First-principles data

Calculations on BaCaPtAl (R3m) with HSE yield a formation energy per atom of -0.7 eV atom⁻¹.

With r²SCAN, we obtain for Fe<sub>4</sub>PtNi<sub>3</sub> (Pmma) an average DOS within approximately ±0.4 eV of the Fermi level of 0.680 states/eV per atom, a spin polarization P close to the Fermi level of -60.11 % and a maximum site-projected spin moment of 3.057 μ_B.

Calculations on the (11-20) surface of wurtzite AlAs (P63mc) (10.0 Å film) with rSCAN yield an EA of 3.8 eV. In experiments on AlAs (zincblende, F-43m), the electron affinity is 3.5 eV (298 K).

With HISS, we obtain for As substituting for Pd in MoSi2-type Ti2Pd (I4/mmm) (1 in 9) an average DOS within approximately ±0.4 eV of the Fermi level of 0.497 states/eV per atom.

Calculations on a (010)-oriented surface of Ca<sub>2</sub>NiCuSn<sub>4</sub> (Amm2) (8.7 Å thick film) with DFT-LDA yield an electron work function of 3.9 eV.

Calculations on UWC<sub>2</sub> (Pnma) with optB88-vdW yield an average DOS within approximately ±0.4 eV of the Fermi level of 1.021 states/eV per atom.

With HSE, we obtain for a thin (110)-oriented layer of NbPt<sub>4</sub>Pd<sub>2</sub> (thickness t ≈ 11 Å (ordered-cell indices), Zn substitution at the outermost Pd sites) an electron work function of 5.0 eV.

With r²SCAN, we obtain for the Ga<sub>Si</sub> defect in Pt<sub>5</sub>PbSi (P4/mmm) (substitution level 1/4) an average DOS within approximately ±0.4 eV of the Fermi level of 0.279 states/eV per atom.

With GGA-PBEsol, we obtain for a (101)-oriented surface of CaPb (P4/mmm) (11.2 Å thick film) (remark: doubtful) an average DOS within approximately ±0.2 eV of the Fermi level of 0.586 states/eV per atom.

Calculations on the Si<sub>Ge</sub> defect in BaMgAgGe<sub>2</sub> (I-4m2) (substitution level 1/10) with BEEF-vdW yield an average DOS within approximately ±0.4 eV of the Fermi level of 0.294 states/eV per atom.

With DFT-LDA, we obtain for Al<sub>6</sub>As<sub>5</sub>N (P31m) a harmonic average of the effective mass of holes over crystal directions of 0.297 m_e.

Calculations on a (11-20)-oriented surface of RbMgSbBr<sub>6</sub> (P312) (3.5 Å thick film) with GGA-PBEsol (remark: doubtful: the cell's symmetry or starting geometry may have kept it from a lower structure) yield an E<sub>vac</sub> − E<sub>VBM</sub> of 6.4 eV.

With rev-vdW-DF2, we obtain for the neutral v<sub>Sn</sub> defect in 2H-tin disulfide (simulation box of 27 atoms) (remark: doubtful: the moment doesn't fit the electron count, so bands are partly filled on this k-mesh) a net spin magnetic moment per cell of 3.781 μ_B and a maximum site-projected spin moment of 0.342 μ_B.

With PBEsol+D3(BJ), we obtain for a thin (001)-oriented layer of RbAgS<sub>3</sub> (thickness t ≈ 10 Å (ordered-cell indices), Te substitution at the outermost S sites) a calculated minimum direct energy gap of 1.300 eV.

With DFT-LDA, we obtain for YGa<sub>5</sub>Al (P4/mmm) an average DOS within approximately ±0.4 eV of the Fermi level of 0.386 states/eV per atom.

Calculations on La<sub>5</sub>CSe<sub>4</sub> (I4) with GGA-PBEsol yield an average DOS within approximately ±0.4 eV of the Fermi level of 0.465 states/eV per atom.